First-principles data

Task: estimate the LAK on r²SCAN geometries result for an In atom (bonded to 5 O; 3.50 Å from the defect) at an O vacancy holding one H (charge -1; as H on metal; the missing O was bonded to 1 In and 3 Zn; nearest metals Zn at 1.7 Å, In at 2.0 Å, Zn at 2.3 Å, Zn at 3.1 Å and Zn at 3.2 Å) in low-density amorphous structure of InGaZnO₄ at 4.75 grams per cubic centimetre (remark: such values missed their lab check, which had only other elements; a learned potential made the glass; it may ionize in a larger cell; metals trap two of the electrons, and in HSE06 such forms are almost never as stable as charge +1).
Answer: C_Q(¹¹⁵In) 240 MHz

Task: estimate the HSE06 on r²SCAN geometries result for an In atom (bonded to 5 O at 2.12 to 2.26 Å) in amorphous mixed oxide of indium, gallium and zinc in the atomic proportions 3:1:1 (defect-free, quenched sample 3) (remark: such values missed their lab check, which had only other elements; a learned potential made the glass).
Answer: C_Q(¹¹⁵In) 173 MHz

Task: estimate the r2SCAN meta-GGA result for an In atom (bonded to 5 O; to 6 O without the defect; 2.45 Å from the defect) at an O vacancy (charge +2; the missing O was bonded to 3 In and 1 Ga; nearest metals Ga at 2.2 Å, In at 2.3 Å, In at 2.4 Å, In at 2.5 Å and Zn at 3.2 Å) in amorphous In-Ga-Zn oxide (In:Ga:Zn = 3:1:2) (remark: such values missed their lab check, which had only other elements; a learned potential made the glass).
Answer: C_Q(¹¹⁵In) 162 MHz and asymmetry parameter of the nuclear quadrupole interaction 0.62

Q: What does r2SCAN meta-GGA give for an In atom (bonded to 5 O; to 4 O without the defect; 2.92 Å from the defect) at interstitial H (charge -1; as a hydroxyl; nearest metals In at 2.5 Å, Zn at 2.6 Å, In at 2.7 Å, In at 2.9 Å and In at 2.9 Å) in amorphous In-Zn mixed oxide with a molar In-to-Zn ratio of 2:1 (remark: such values missed their lab check, which had only other elements; a learned potential made the glass; it may ionize in a larger cell; metals trap two of the electrons, and in HSE06 such forms are almost never as stable as charge +1; includes a lasting rearrangement of the glass)?
A: The C_Q(¹¹⁵In) is -219 MHz and the asymmetry parameter of the nuclear quadrupole interaction is 0.13.

Task: estimate the LAK on r²SCAN geometries result for an In atom (with a share of the trapped electrons; neighbours O at 2.16, 2.17, 2.19, 2.20 and 2.61 Å; nearest metal In at 2.96 Å; 3.96 Å from the defect) at an O vacancy holding one H (charge -1; as H on metal; the missing O was bonded to 1 In, 1 Ga and 2 Zn; nearest metals Zn at 1.9 Å, Zn at 1.9 Å, In at 2.5 Å, Ga at 2.9 Å and In at 3.4 Å) in amorphous In-Ga-Zn oxide (In:Ga:Zn = 1:1:2) (remark: such values missed their lab check, which had only other elements; a learned potential made the glass; it may ionize in a larger cell; metals trap two of the electrons, and in HSE06 such forms are almost never as stable as charge +1; includes a lasting rearrangement of the glass).
Answer: C_Q(¹¹⁵In) 147 MHz and asymmetry parameter of the nuclear quadrupole interaction 0.39

Q: What does LAK on r²SCAN geometries give for an In atom (bonded to 6 O; 2.87 Å from the defect) at interstitial H (charge -1; as a hydroxyl; nearest metals Zn at 2.6 Å, In at 2.8 Å, In at 2.9 Å, In at 3.1 Å and In at 3.1 Å) in amorphous mixed oxide of indium, gallium and zinc in the atomic proportions 5:1:3 (remark: such values missed their lab check, which had only other elements; a learned potential made the glass; metals trap two of the electrons, and in HSE06 such forms are almost never as stable as charge +1; includes a lasting rearrangement of the glass)?
A: The C_Q(¹¹⁵In) is -189 MHz.

Task: estimate the HSE06 on r²SCAN geometries result for an In atom (bonded to 6 O; 2.45 Å from the defect) at an O vacancy holding one H (charge +1; as H on metal; the missing O was bonded to 3 In and 1 Zn; nearest metals In at 1.9 Å, In at 2.5 Å, Zn at 2.6 Å, In at 2.7 Å and In at 3.3 Å) in amorphous mixed oxide of indium, gallium and zinc in the atomic proportions 2:1:1 (remark: such values missed their lab check, which had only other elements; a learned potential made the glass; includes a lasting rearrangement of the glass).
Answer: C_Q(¹¹⁵In) -290 MHz

Task: estimate the HSE06 on r²SCAN geometries result for an In atom (bonded to 6 O; 3.54 Å from the defect) at an O vacancy holding one H (charge -1; as H on metal; the missing O was bonded to 4 In; nearest metals In at 2.2 Å, In at 2.2 Å, In at 2.2 Å, In at 2.3 Å and In at 3.6 Å) in amorphous mixed oxide of indium, gallium and zinc in the atomic proportions 10:1:1 (remark: such values missed their lab check, which had only other elements; a learned potential made the glass; it may ionize in a larger cell; metals trap two of the electrons, and in HSE06 such forms are almost never as stable as charge +1).
Answer: C_Q(¹¹⁵In) -236 MHz

Q: What does r2SCAN meta-GGA give for an In atom (bonded to 5 O at 2.12 to 2.46 Å) in amorphous In-Ga-Zn oxide (In:Ga:Zn = 1:1:4) (defect-free, quenched sample 1) (remark: such values missed their lab check, which had only other elements; a learned potential made the glass)?
A: The C_Q(¹¹⁵In) is -198 MHz and the asymmetry parameter of the nuclear quadrupole interaction is 0.52.

Task: estimate the LAK on r²SCAN geometries result for an In atom (bonded to 6 O at 2.15 to 2.36 Å) in amorphous mixed oxide of indium, gallium and zinc in the atomic proportions 2:2:1 (defect-free, quenched sample 7) (remark: such values missed their lab check, which had only other elements; a learned potential made the glass).
Answer: C_Q(¹¹⁵In) 99 MHz

Task: estimate the LAK on r²SCAN geometries result for an In atom (bonded to 5 O and 1 H; to 6 O without the defect; 2.34 Å from the defect) at an O vacancy holding two H (charge +2; as one H on metal and a hydroxyl; the missing O was bonded to 4 In; nearest metals In at 1.9 Å, In at 2.2 Å, In at 2.3 Å, In at 2.5 Å and In at 3.7 Å) in non-crystalline In₂O₃ (remark: such values missed their lab check, which had only other elements; a learned potential made the glass).
Answer: C_Q(¹¹⁵In) 279 MHz

Task: estimate the r2SCAN meta-GGA result for an In atom (bonded to 6 O; 3.66 Å from the defect) at interstitial H (charge -1; as H on metal; nearest metals Zn at 1.6 Å, Ga at 1.9 Å, Zn at 2.3 Å, Ga at 2.8 Å and Ga at 3.0 Å) in amorphous mixed oxide of indium, gallium and zinc in the atomic proportions 2:3:1 (remark: such values missed their lab check, which had only other elements; a learned potential made the glass; usually not the lowest form at this charge; the sign means little, as η is near 1).
Answer: C_Q(¹¹⁵In) 223 MHz and asymmetry parameter of the nuclear quadrupole interaction 0.90

Q: What does r2SCAN meta-GGA give for an In atom (with a share of the trapped electrons; neighbours O at 2.06, 2.10 and 2.16 Å; nearest metal In at 2.90 Å; 3.69 Å from the defect) at an O vacancy holding one H (charge -1; as H on metal; the missing O was bonded to 4 In; nearest metals In at 1.8 Å, In at 2.0 Å, In at 2.6 Å, In at 2.8 Å and In at 3.4 Å) in amorphous mixed oxide of indium, gallium and zinc in the atomic proportions 4:1:1 (remark: such values missed their lab check, which had only other elements; a learned potential made the glass; it may ionize in a larger cell; metals trap two of the electrons, and in HSE06 such forms are almost never as stable as charge +1)?
A: The C_Q(¹¹⁵In) is 109 MHz and the asymmetry parameter of the nuclear quadrupole interaction is 0.35.

Task: estimate the HSE06 on r²SCAN geometries result for an In atom (bonded to 6 O; 3.21 Å from the defect) at interstitial H (charge -1; as H on metal; nearest metals In at 1.9 Å, In at 2.3 Å, Zn at 2.6 Å, Zn at 2.9 Å and In at 3.2 Å) in amorphous In-Zn mixed oxide with a molar In-to-Zn ratio of 5:1 (remark: such values missed their lab check, which had only other elements; a learned potential made the glass; usually not the lowest form at this charge).
Answer: C_Q(¹¹⁵In) -315 MHz

Task: estimate the LAK on r²SCAN geometries result for an In atom (bonded to 4 O; 3.23 Å from the defect) at interstitial H (charge +1; as a hydroxyl; nearest metals Zn at 2.4 Å, Zn at 2.6 Å, Zn at 2.6 Å, In at 2.7 Å and In at 2.8 Å) in amorphous In-Zn mixed oxide with a molar In-to-Zn ratio of 1:2 (remark: such values missed their lab check, which had only other elements; a learned potential made the glass).
Answer: C_Q(¹¹⁵In) 185 MHz

Q: What does HSE06 on r²SCAN geometries give for an In atom (bonded to 6 O; 3.57 Å from the defect) at an O vacancy holding one H (charge +1; as H on metal; the missing O was bonded to 2 In and 1 Zn; nearest metals Zn at 1.8 Å, In at 2.0 Å, In at 2.3 Å, In at 3.3 Å and Zn at 3.5 Å) in amorphous mixed oxide of indium, gallium and zinc in the atomic proportions 2:1:3 (remark: such values missed their lab check, which had only other elements; a learned potential made the glass)?
A: The C_Q(¹¹⁵In) is 144 MHz.